First-principles data

| Compound | Symmetry | lab value | Functional | Remark | Enthalpy of formation [eV per atom] |
|---|---|---|---|---|---|
| Cd5SSeTe3 | Cm, No. 8 | - | PET-OMat-S (machine-learned potential) | - | -0.5 |
| Ta8Te3 | R-3m, No. 166 | - | rev-vdW-DF2 | - | 0.3 |
| TeSeO4 | P-1, No. 2 | - | rev-vdW-DF2 | - | -1.0 |
| NbBiBa2O6 | R3, No. 146 | - | optB88-vdW | doubtful: it includes the strain energy of another functional's geometry | -2.7 |
| TiAl7 | Fm-3m | - | WC | - | -0.1 |
| ordered SnS0.75Te0.25 | Cmmm, No. 65 | - | r2SCAN meta-GGA | - | -0.3 |
| C2H12In2N2 | P2_1/c, No. 14 | - | rVV10 | - | 0.0 |
| Cu5La | F-43m, No. 216 | Cu5La (P6/mmm): formation enthalpy -75.7 kJ/mol (298 K) | DFT (PBEsol) | - | -0.1 |
| Cs2SCl4Br2 | I4/mmm, No. 139 | - | DFT-LDA | - | -1.3 |
| FeCo4Ni8 | C2/m | - | BEEF-vdW | doubtful: it includes the strain energy of another functional's geometry | 0.0 |
| ordered Na0.75Li0.25S | Amm2, No. 38 | - | SevenNet-0 (machine-learned potential) | doubtful: it relaxed to a cell whose proportions differ from the given one's by over 8% | -0.8 |
| C22H12Se4 | P-1, No. 2 | - | vdW-DF2 | - | 0.0 |